Relaxed structures from a DFT study of these cases:
- the reaction Zn(SMe2)* + SMe2(g) → Zn(SMe2)2* at a top Zn atom (originally bonded to 4 Cl) on δ-ZnCl2(100)
- the reaction Zn(SMe2)2* + 2 Cl* → Zn vacancy + ZnCl2(SMe2)2(g) at a top Zn atom (originally bonded to 4 Cl) on δ-ZnCl2(100)
- the reaction Zn* + 2 Cl* → Zn vacancy + ZnCl2(g) at a top Zn atom (originally bonded to 4 Cl) on δ-ZnCl2(100)
- the reaction Zn* + 2 Cl* + 2 SMe2(g) → Zn vacancy + ZnCl2(SMe2)2(g) at a top Zn atom (originally bonded to 4 Cl) on δ-ZnCl2(100)
- the vacancy left by removing a top Zn atom (originally bonded to 4 Cl) and 2 Cl on δ-ZnCl2(100)
- the etch reaction ZnCl2(s) + 2 SMe2(g) → ZnCl2(SMe2)2(g) of bulk ZnCl2 (Pna21)
- a top Zn atom (originally bonded to 4 Cl) carrying 1 SMe2 on δ-ZnCl2(100)
- a top Zn atom (originally bonded to 4 Cl) carrying 2 SMe2 on δ-ZnCl2(100)

They can include metastable forms and reference structures, such as a clean host or a free molecule. Learned potentials proposed many of the starting structures, and made any amorphous part.

A slab (C4Cl48H12S2Zn24), relaxed in r2SCAN+rVV10 with the first 25 atoms held:
90
Lattice="14.2558 0 0 6.3256 12.7756 0 0 0 30" pbc="T T F"
Cl 6.195 4.799 6
Cl 2.006 2.344 6.452
Cl 12.91 4.214 7.251
Cl 17.442 6.959 7.283
Cl 15.6 10.086 7.442
Zn 5.166 5.854 7.519
Cl 10.482 6.869 7.508
Cl 8.412 10.094 7.647
Cl 7.174 0.684 7.755
Zn 14.795 3.113 7.762
Cl 14.066 0.387 8.644
Zn 17.054 8.763 8.643
Zn 15.07 12.024 8.582
Zn 12.102 5.801 8.713
Zn 9.831 8.683 8.748
Cl 10.554 0.621 8.873
Cl 4.771 3.65 9.021
Cl 8.427 3.988 9.052
Cl 6.236 7.026 9.148
Cl 18.858 10.069 9.106
Zn 7.963 11.846 9.054
Zn 6.776 2.445 9.185
Cl 13.71 7.322 9.242
Cl 11.514 10.148 9.256
Cl 3.399 0.429 9.473
Zn 18.562 12.202 9.763
Cl 15.344 3.531 9.915
Zn 3.104 2.54 10.235
Zn 7.921 5.896 10.179
Zn 13.255 9.247 10.386
Cl 11.485 4.512 10.484
Cl 16.633 7.618 10.584
Cl 14.734 11.01 10.581
Cl 9.369 7.578 10.695
Cl 7.7 10.73 11.036
Cl 6.262 1.255 11.063
Cl 18.729 12.471 12.024
Cl 7.1 5.233 12.194
Cl 5.491 8.477 12.21
Cl 9.385 2.253 12.288
Cl 14.457 5.773 12.334
Cl 3.498 3.043 12.437
Zn 12.357 4.955 12.524
Zn 17.536 8.157 12.577
Cl 12.955 9.192 12.63
Zn 8.598 11.42 12.994
Zn 7.345 1.455 13.053
Cl 16.357 9.886 13.44
Cl 10.743 11.883 13.472
Cl 1.073 0.478 13.634
Cl 10.977 6.364 13.65
Cl 12.638 3.048 13.71
Zn 17.95 11.411 13.903
Cl 3.298 6.464 14.102
Cl 13.976 12.356 14.116
Zn 10.55 2.3 14.203
Cl 8.438 9.47 14.212
Zn 2.597 2.061 14.282
Zn 6.376 8.528 14.269
Zn 7.652 4.763 14.36
Zn 15.44 5.67 14.372
Zn 12.426 7.938 14.42
Cl 6.313 2.937 14.49
Cl 10.987 0.341 15.306
Cl 5.073 10.15 15.299
Cl 15.643 3.687 15.417
Cl 9.473 3.903 15.48
Cl 6.812 6.621 15.472
Cl 14.154 7.06 15.645
Zn 10.973 11.714 15.805
Cl 11.469 9.29 15.937
Cl 3.848 1.315 16
H 7.318 11.483 16.07
H 14.562 11.23 16.31
H 7.607 0.988 16.391
H 1.385 0.28 16.815
H 8.55 9.156 16.93
C 7.624 11.985 16.983
C 7.091 0.923 17.346
H 13.761 9.988 17.314
C 14.098 11.02 17.272
H 6.298 1.666 17.391
S 9.23 11.394 17.539
S 12.655 12.075 17.509
C 8.836 9.662 17.849
H 6.902 11.794 17.775
H 14.788 11.221 18.09
H 7.78 1.057 18.179
H 9.724 9.193 18.262
H 8.028 9.629 18.579

A slab (C4Cl48H12S2Zn24), relaxed in r2SCAN+rVV10 with the first 25 atoms held:
90
Lattice="14.2558 0 0 6.3256 12.7756 0 0 0 30" pbc="T T F"
Cl 6.195 4.799 6
Cl 2.006 2.344 6.452
Cl 12.91 4.214 7.251
Cl 17.442 6.959 7.283
Cl 15.6 10.086 7.442
Zn 5.166 5.854 7.519
Cl 10.482 6.869 7.508
Cl 8.412 10.094 7.647
Cl 7.174 0.684 7.755
Zn 14.795 3.113 7.762
Cl 14.066 0.387 8.644
Zn 17.054 8.763 8.643
Zn 15.07 12.024 8.582
Zn 12.102 5.801 8.713
Zn 9.831 8.683 8.748
Cl 10.554 0.621 8.873
Cl 4.771 3.65 9.021
Cl 8.427 3.988 9.052
Cl 6.236 7.026 9.148
Cl 18.858 10.069 9.106
Zn 7.963 11.846 9.054
Zn 6.776 2.445 9.185
Cl 13.71 7.322 9.242
Cl 11.514 10.148 9.256
Cl 3.399 0.429 9.473
Zn 18.559 12.201 9.758
Cl 15.345 3.541 9.916
Zn 3.102 2.54 10.237
Zn 7.91 5.888 10.192
Zn 13.273 9.252 10.364
Cl 11.455 4.584 10.524
Cl 16.668 7.585 10.571
Cl 14.768 10.985 10.581
Cl 9.348 7.579 10.704
Cl 6.255 1.254 11.061
Cl 7.72 10.76 11.058
Cl 18.72 12.448 12.019
Cl 7.056 5.166 12.178
Cl 5.563 8.467 12.194
Cl 9.379 2.229 12.262
Cl 14.434 5.85 12.331
Cl 3.469 3.011 12.455
Zn 17.613 8.115 12.544
Cl 12.703 9.254 12.549
Zn 12.345 5.006 12.566
Zn 8.579 11.471 13.023
Zn 7.364 1.384 13.052
Cl 16.395 9.808 13.427
Cl 10.71 12.026 13.509
Cl 12.627 3.037 13.646
Cl 1.001 0.476 13.702
Cl 11.063 6.399 13.817
Zn 17.939 11.384 13.893
Cl 3.377 6.392 14.037
Cl 14.068 12.239 14
Zn 10.55 2.274 14.171
Cl 8.497 9.497 14.225
Zn 2.496 2.111 14.304
Zn 7.624 4.688 14.338
Zn 15.478 5.744 14.339
Zn 6.439 8.524 14.256
Zn 12.532 8.037 14.426
Cl 6.329 2.832 14.516
Cl 10.992 0.321 15.287
Cl 5.118 10.147 15.27
Cl 15.534 3.764 15.393
Cl 9.482 3.89 15.438
Cl 6.856 6.599 15.437
Cl 14.328 7.261 15.599
Zn 10.959 11.782 15.808
Cl 11.654 9.443 15.966
Cl 3.683 1.414 16.076
H 7.374 11.401 16.137
H 14.425 11.048 16.349
H 1.396 0.198 16.903
H 8.741 9.109 16.89
S 12.86 12.726 16.909
C 7.675 11.899 17.054
C 14.032 11.41 17.295
S 9.313 11.357 17.569
C 8.995 9.6 17.827
H 13.543 10.6 17.831
H 6.977 11.664 17.857
H 14.837 11.846 17.886
H 9.901 9.157 18.233
H 5.125 1.018 18.492
H 8.183 9.513 18.547
C 5.92 0.279 18.578
H 11.861 12.151 19.047
H 6.74 0.691 19.165

A slab (C4Cl48H12S2Zn24), relaxed in r2SCAN+rVV10 with the first 25 atoms held:
90
Lattice="14.2558 0 0 6.3256 12.7756 0 0 0 30" pbc="T T F"
Cl 6.195 4.799 6
Cl 2.006 2.344 6.452
Cl 12.91 4.214 7.251
Cl 17.442 6.959 7.283
Cl 15.6 10.086 7.442
Zn 5.166 5.854 7.519
Cl 10.482 6.869 7.508
Cl 8.412 10.094 7.647
Cl 7.174 0.684 7.755
Zn 14.795 3.113 7.762
Cl 14.066 0.387 8.644
Zn 17.054 8.763 8.643
Zn 15.07 12.024 8.582
Zn 12.102 5.801 8.713
Zn 9.831 8.683 8.748
Cl 10.554 0.621 8.873
Cl 4.771 3.65 9.021
Cl 8.427 3.988 9.052
Cl 6.236 7.026 9.148
Cl 18.858 10.069 9.106
Zn 7.963 11.846 9.054
Zn 6.776 2.445 9.185
Cl 13.71 7.322 9.242
Cl 11.514 10.148 9.256
Cl 3.399 0.429 9.473
Zn 18.563 12.202 9.755
Cl 15.345 3.543 9.912
Zn 3.099 2.54 10.229
Zn 7.914 5.89 10.187
Zn 13.264 9.252 10.379
Cl 11.466 4.537 10.496
Cl 16.62 7.65 10.603
Cl 14.751 11.005 10.586
Cl 9.363 7.574 10.693
Cl 7.642 10.755 11.027
Cl 6.268 1.268 11.076
Cl 18.718 12.498 12.01
Cl 7.11 5.191 12.202
Cl 5.519 8.433 12.2
Cl 9.391 2.217 12.294
Cl 14.444 5.795 12.331
Cl 3.461 3.002 12.447
Zn 12.349 4.963 12.535
Zn 17.57 8.133 12.588
Cl 12.97 9.206 12.627
Zn 8.58 11.382 12.996
Zn 7.357 1.416 13.076
Cl 10.731 11.931 13.398
Cl 16.475 9.874 13.533
Cl 1.023 0.386 13.72
Cl 12.639 3.028 13.665
Cl 11.014 6.382 13.708
Cl 8.622 9.267 13.93
Zn 18.086 11.407 13.921
Cl 3.32 6.409 14.081
Cl 14.024 12.299 14.102
Zn 10.566 2.255 14.201
Zn 6.504 8.502 14.215
Zn 2.482 2.059 14.266
Zn 7.665 4.705 14.366
Zn 15.441 5.688 14.358
Zn 12.473 7.967 14.431
Cl 6.339 2.876 14.537
Cl 5.372 10.255 15.236
Cl 11.045 0.316 15.318
Cl 15.553 3.7 15.401
Cl 9.513 3.884 15.467
Cl 6.857 6.604 15.46
Cl 14.218 7.121 15.647
Zn 10.953 11.715 15.697
Cl 3.754 1.365 15.98
Cl 11.579 9.364 15.972
H 14.465 11.114 16.392
H 8.878 8.836 16.661
S 8.744 11.204 16.661
S 12.726 12.581 17.017
C 13.961 11.307 17.336
C 8.634 9.573 17.42
H 13.494 10.397 17.707
H 2.068 0.475 17.8
H 7.607 9.432 17.757
H 14.671 11.713 18.057
C 8.308 12.208 18.093
H 9.33 9.485 18.253
H 7.274 11.979 18.35
H 4.786 0.551 18.584
C 11.921 12.601 18.637
H 11.534 11.615 18.892
H 8.962 11.992 18.938
H 6.321 0.146 19.384

A molecule (C4Cl2H12S2Zn), relaxed in r2SCAN+rVV10:
21
C4Cl2H12S2Zn
Zn -0.073 -0.398 -0.584
Cl 0.328 0.609 -2.484
Cl -0.673 -2.48 -0.282
S 1.946 -0.166 0.716
C 2.635 1.389 0.115
C 2.888 -1.344 -0.278
H 2.476 1.468 -0.959
H 3.692 1.437 0.369
H 2.103 2.192 0.622
H 2.449 -2.323 -0.099
H 2.795 -1.089 -1.333
H 3.93 -1.333 0.037
S -1.797 0.938 0.447
C -2.407 -0.135 1.762
C -3.02 0.604 -0.839
H -2.428 -1.167 1.412
H -3.394 0.204 2.074
H -1.713 -0.048 2.596
H -2.667 1.101 -1.741
H -3.084 -0.469 -1.014
H -3.984 1.009 -0.537

A molecule (C4Cl2H12S2Zn), relaxed in r2SCAN+rVV10:
21
C4Cl2H12S2Zn
Zn -0.715 0.044 -1.384
Cl -0.614 -1.99 -2.152
Cl -2.067 1.722 -1.714
S 1.479 0.993 -1.684
C 2.508 -0.092 -0.678
C 1.388 2.461 -0.643
H 2.445 -1.083 -1.127
H 3.539 0.255 -0.685
H 2.131 -0.129 0.344
H 0.65 3.115 -1.103
H 2.359 2.953 -0.608
H 1.054 2.195 0.359
S -0.875 -0.237 1.064
C -0.458 -1.968 1.346
C -2.676 -0.331 1.114
H 0.627 -2.046 1.356
H -0.852 -2.578 0.534
H -0.851 -2.278 2.313
H -3.049 0.645 0.812
H -2.997 -0.569 2.126
H -3.026 -1.083 0.408
